Calculated properties

[r2SCAN+SOC] SrPtPd2As [C2/m], Ca substituting for Sr, 1 in 6 (remark: doubtful: it includes the strain energy of another functional's geometry): substitutional energy = 0.03 eV
[r2SCAN+SOC] Pd4Cu3In2 [C2/m], (001) surface, 15.9 Å film: theoretical E_gap = 0.00 eV
[PET-OMat-S (machine-learned potential)] indium bismuth phosphide In8Bi3P5 [C2] (remark: doubtful: the cell and its end members may not have kept one structure): formation energy referenced to the P42/mnm phases of InBi and InP = 69.12 meV per atom
[DFT (PBEsol)] Pt4Au4MgAg7 [R3m]: formation energy per atom = -0.12 eV per atom